Computed values

CsMgAgSe2 [Cmme] | DFT (PBEsol) | formation energy: -0.94 eV atom⁻¹
Nb3Te2 [I4/mmm] | r2SCAN+D3(BJ) | formation energy: -0.41 eV atom⁻¹
HfZr2Au [P4/mmm] | DFT (LDA) | formation energy: -0.35 eV atom⁻¹
AgAuSn [R-3m] | DFT (r2SCAN) | formation energy: -0.02 eV atom⁻¹
GeSiO4 [P21/c] | WC (remark: doubtful: it includes the strain energy of another functional's geometry) | formation energy: -2.17 eV atom⁻¹
MoW2GeC4 [P3m1, #156] | PET-OMat-S (machine-learned potential) | formation energy: 0.52 eV atom⁻¹
NbIr [Cmmm] | RPA@r2SCAN (remark: doubtful: it includes the strain energy of another functional's geometry) | formation energy: -0.54 eV atom⁻¹
Mg2SrH6 [P4/mmm, #123] | MS2 | formation energy: -0.45 eV atom⁻¹